crystal & symmetry & system & theory & remark & formation energy [eV] \\
\hline
Cu$_2$GeTe$_3$ (copper germanium telluride) & Fdd2 & neutral V$_{Te}$ (site 3 of 3), 24-atom supercell, elemental reference states & DFT-PBEsol & - & 1.41 \\
scandium bismuth sulfide Sc$_4$BiS$_2$ & P2$_1$/m & neutral Bi$_{Sc}$ (4-fold site), 28-atom supercell, elemental reference states & DFT-HSE06 & doubtful: it includes the strain energy of another functional's geometry & 3.19 \\
intermetallic HfPt$_7$ & C2/m & neutral Hf$_{Pt}$ (next to 12 Pt), 32-site supercell, μ_Pt at the Pt-rich limit & DFT-HSE06 & doubtful: it includes the strain energy of another functional's geometry & 1.11 \\
Ti3ZnO & Cmcm & neutral Ti vacancy (site 2 of 2), 30-atom cell, from the pure elements & vdW-DF3-opt2 & doubtful: it includes the strain energy of another functional's geometry & 2.31 \\
NaAlH4 & I41/a & neutral Al-on-Na antisite, 60-atom cell, from the pure elements & DFT-PBEsol & - & 2.68 \\
K$_4$HClBr$_2$ & P2/m & neutral V$_{Br}$ (site 2 of 2), 32-atom supercell, elemental reference states & AM05 & doubtful: it includes the strain energy of another functional's geometry & 4.83 \\
tungsten molybdenum nitride W$_3$MoN$_4$ & Pmn2$_1$ & neutral V$_{N}$ (next to 1 Mo and 5 W), 32-atom supercell, elemental reference states & DFT-HSE06 & doubtful: it includes the strain energy of another functional's geometry & -0.69 \\
orthorhombic UB$_2$C & - & neutral C$_{B}$, 32-atom supercell, elemental reference states & DFT-r2SCAN & - & 1.16 \\